compound & case & functional & remark & result \\
\hline
unsupported (001) nanosheet comprising 8 cationic layers of orthorhombic Pca21-ZrO2 & P ∥ c, F⁻(ads) on the P+ face and substitutional F_O on the P− face, 1 of each per 27 Å² cell & r2SCAN+rVV10 & not checked against measurements & cation layer 1 effective coordination number (layers numbered from the +P face) 5.4; cation layer 2 effective coordination number (layers numbered from the +P face) 6.9; cation layer 3 effective coordination number (layers numbered from the +P face) 6.8; cation layer 4 effective coordination number (layers numbered from the +P face) 6.8; cation layer 5 effective coordination number (layers numbered from the +P face) 6.8; cation layer 6 effective coordination number (layers numbered from the +P face) 6.8 \\
vacuum-separated HfO2 (110) slab containing 6 cation planes and constructed from the nonpolar orthorhombic structure (space group Pbcn) & orientation given in the axes of a 4.9 × 5.7 × 5.2 Å cell, both faces clean & r2SCAN+rVV10 & not checked against measurements & effective co-ordination number of cation layer 1, counting inwards from each face and averaging the two 5.3; effective co-ordination number of cation layer 2, counting inwards from each face and averaging the two 5.9; effective co-ordination number of cation layer 3, counting inwards from each face and averaging the two 5.9 \\